We ran DFT (r2SCAN) on YSbS (P4/nmm, No. 129) and found that its C$_{abs}$/V of a small sphere in water (400–700 nm) is 21 μm²/μm³ and its C$_{abs}$/V of a small sphere in water (700–1350 nm) is 6.4 μm²/μm³.

When nickel manganese sulfide (NiMnS$_{3}$) (R-3, No. 148) is calculated with DFT (r2SCAN), the K/G is 1.52, the speed of longitudinal sound waves is 6.26 km/s, the transverse elastic wave velocity v$_{t}$ is 3.71 km/s, the mean sound speed is 4.11 km/s, the θ$_{Debye}$ is 487 K and the minimum lattice thermal conductivity κ$_{min}$ is 1.2 W/m-K.

We ran r²SCAN+rVV10 on C$_{24}$H$_{28}$N$_{4}$O$_{14}$ (P1, No. 1) and found that its theoretical band-gap energy is 1.73 eV.

When intermetallic Sr$_{3}$In$_{2}$Sn$_{2}$ (Immm, No. 71) is calculated with DFT (r2SCAN), the unscreened Drude plasma frequency ħω_p is 2.40 eV, the lowest of the three principal unscreened plasma energies is 1.08 eV, the first (lowest) plasmon energy is 10.91 eV, the interband absorption edge is 0.54 eV, the solar energy absorption of an opaque layer is 56 % and the visible light transmission (VLT) through a 10 nm film is 23 %.

When La$_{6}$Ir$_{2}$Te$_{3}$Se (C2/m, No. 12) is calculated with r²SCAN+rVV10, the Fermi-level DOS including spin-orbit effects is 0.46 per eV per atom.

We ran DFT (r2SCAN) on intermetallic ZnIn$_{4}$Ga$_{5}$ (C2, No. 5) and found that its lightness in the CIE L*a*b* color space is 95, its redness (a*) is 0.00, its yellowness (b*) is 0.00 and its C* value in CIELAB color space is 0.00.

When radium zirconium ruthenium oxide (Ra$_{4}$ZrRu$_{3}$O$_{12}$) (R-3m, No. 166) is calculated with hybrid DFT (HSE06), the theoretical band-gap energy is 1.38 eV.

When CsP$_{4}$N$_{7}$ (Pnma, No. 62) is calculated with DFT (r2SCAN), the m$_{h}$* along b is 0.72 mₑ and the c-axis hole mass m$_{h}$,c is 3.5 mₑ.

We ran DFT (r2SCAN) on Ag2CuInS4 (I-4) and found that its elastic modulus c$_{11}$ is 77.7 GPa, its elastic modulus c$_{12}$ is 68.8 GPa, its elastic modulus c$_{13}$ is 63.2 GPa, its elastic modulus c$_{33}$ is 69.9 GPa, its elastic modulus c$_{44}$ is 16.9 GPa and its elastic modulus c$_{66}$ is 24.9 GPa.

We ran DFT (r2SCAN) on lanthanum nickel gallium nitride (LaNi$_{2}$GaN) (Cmcm, No. 63) and found that its avg. Bader charge (La) is 1.70 e, its avg. Bader charge (Ni) is -0.10 e, its avg. Bader charge (Ga) is -0.02 e and its avg. Bader charge (N) is -1.49 e.

When GaH$_{4}$Br (P1, No. 1) is calculated with r²SCAN+rVV10, the hole mass along an axis tilted 15° from [110] is 1.1 mₑ, the hole mass along an axis tilted 14° from [1−10] is 1.2 mₑ and the hole effective mass at 3 degrees from the crystallographic c direction is 3.6 mₑ.

We ran r²SCAN+rVV10 on C12H8ClFN4O7 (P-1) and found that its conduction-band density-of-states effective mass is 8.1 mₑ, its effective conduction band density of states (300 K) is 5.7e+20 per cm³, its energy difference between the first and second conduction bands is 0.05 eV, its m$_{h}$* is 8.4 mₑ, its hole density-of-states effective mass is 7.8 mₑ and its effective density of states for holes at T = 300 K is 5.5e+20 per cm³.

When Na$_{2}$Li(NH$_{2}$)$_{3}$ (P4$_{2}$/m, No. 84) is calculated with DFT (r2SCAN), the K$_{0}$ is 28 GPa.

When calcium tin germanide (CaSnGe) (P3m1, No. 156) is calculated with DFT (r2SCAN), the average volume per atom is 26.8 Å3/atom.

We ran r²SCAN+rVV10 on NaCeSeS (R3m, No. 160) and found that its hole effective mass in the ab plane is 22 mₑ.

When silver palladium rhodium oxide (AgPdRhO$_{4}$) (Imma, No. 74) is calculated with DFT (r2SCAN), the conduction-band density-of-states effective mass is 0.68 mₑ, the effective conduction band density of states (300 K) is 1.4e+19 per cm³, the energy difference between the first and second conduction bands is 0.46 eV, the m$_{h}$* is 2.1 mₑ, the hole density-of-states effective mass is 4.3 mₑ and the effective density of states for holes at T = 300 K is 2.3e+20 per cm³.

When LaPd4Al (Cmmm) is calculated with DFT (r2SCAN), the unscreened Drude plasma frequency ħω_p is 3.86 eV, the lowest of the three principal unscreened plasma energies is 3.24 eV, the first (lowest) plasmon energy is 22.77 eV, the plasmonic FOM (−Re ε/Im ε) at 633 nm is 0.29, the solar energy absorption of an opaque layer is 38 % and the visible light transmission (VLT) through a 10 nm film is 27 %.

When intermetallic MoFe$_{2}$Pt (I-4m2, No. 119) is calculated with DFT (r2SCAN), the avg. Bader charge (Mo) is 0.69 e, the avg. Bader charge (Fe) is 0.28 e and the avg. Bader charge (Pt) is -1.25 e.

When palladium tin antimonide (Pd$_{5}$SnSb) (P4/mmm, No. 123) is calculated with DFT (r2SCAN), the DOS at E$_{F}$ is 0.39 per eV per atom.

We ran r²SCAN+rVV10 on cesium terbium dysprosium selenide (Cs$_{3}$TbDy$_{2}$Se$_{6}$) (C2/m, No. 12) and found that its effective electron mass in the b direction is 0.42 mₑ, its effective electron mass in the a direction is 0.42 mₑ and its effective electron mass along c* is 0.56 mₑ.

We ran DFT (r2SCAN) on intermetallic Mg$_{4}$NiBi (C2/c, No. 15) and found that its Fermi-level DOS including spin-orbit effects is 0.36 per eV per atom.

We ran r²SCAN+rVV10 on RaBiO$_{2}$Br (Cmcm, No. 63) and found that its avg. Bader charge (Ra) is 1.62 e, its avg. Bader charge (Bi) is 1.78 e, its avg. Bader charge (O) is -1.29 e and its avg. Bader charge (Br) is -0.81 e.

When C$_{4}$H$_{7}$O$_{2}$N (P2$_{1}$, No. 4) is calculated with r²SCAN+rVV10, the conduction-band density-of-states effective mass is 2.0 mₑ, the effective conduction band density of states (300 K) is 7.2e+19 per cm³, the energy difference between the first and second conduction bands is 0.44 eV, the m$_{h}$* is 6.5 mₑ, the hole density-of-states effective mass is 7.6 mₑ and the effective density of states for holes at T = 300 K is 5.2e+20 per cm³.

We ran r²SCAN+rVV10 on magnesium cadmium selenide (MgCdSe$_{2}$) (P-4m2, No. 115) and found that its average Bader volume per Mg atom is 6.8 Å^3, its average Bader volume per Cd atom is 22.0 Å^3 and its average Bader volume per Se atom is 39.9 Å^3.

When calcium cobalt niobium nitride (CaCoNb$_{2}$N$_{4}$) (Cmcm, No. 63) is calculated with DFT (r2SCAN), the partial DOS of Ca 3d states at E$_{F}$ per eV and Ca atom is 0.024, the partial DOS of Co 3d states at E$_{F}$ per eV and Co atom is 0.26, the partial DOS of Nb 4d states at E$_{F}$ per eV and Nb atom is 0.15 and the partial DOS of N 2p states at E$_{F}$ per eV and N atom is 0.055.

When Ta4Nb3W2 (C2/m) is calculated with DFT (r2SCAN), the width of the hyperbolic region is 0.00 eV and the average interband ε₂ between 800 and 2500 nm is 21.

We ran DFT (r2SCAN) on iridium titanium germanide (Ir$_{2}$TiGe) (I4/mmm, No. 139) and found that its elastic modulus c$_{11}$ is 303 GPa, its elastic modulus c$_{12}$ is 286 GPa, its elastic modulus c$_{13}$ is 173 GPa, its elastic modulus c$_{33}$ is 421 GPa, its elastic modulus c$_{44}$ is 64.0 GPa and its elastic modulus c$_{66}$ is 194 GPa.

We ran DFT (r2SCAN) on Hf$_{2}$NiPdCu$_{2}$Al$_{2}$ (P-4m2, No. 115) and found that its n(Hf 5d) per atom summed over filled states is 3.3, its occupied Hf 5d band center relative to the Fermi level is -2.78 eV, its n(Ni 3d) per atom summed over filled states is 8.8, its occupied Ni 3d band center relative to the Fermi level is -2.08 eV, its n(Pd 4d) per atom summed over filled states is 9.2 and its occupied Pd 4d band center relative to the Fermi level is -4.03 eV.

We ran DFT (r2SCAN) on intermetallic La$_{2}$Mg$_{15}$In$_{2}$ (R-3m, No. 166) and found that its ΔH$_{f}$ is -0.15 eV per atom.

When BaCoNpO6 (P312) is calculated with r²SCAN+U, the d$_{NN}$(Co–O) is 1.92 Å, the d$_{NN}$(Np–O) is 2.01 Å and the d$_{NN}$(Ba–O) is 2.68 Å.

We ran DFT (r2SCAN) on Zr$_{2}$GeSiSe$_{2}$ (P-4m2, No. 115) and found that its real part of the dielectric function at 633 nm is 11 and its ε$_{2}$ at 633 nm is 12.

We ran DFT (r2SCAN) on Ti6CoIr5 (Cmmm) and found that its average volume per atom is 14.7 Å3/atom.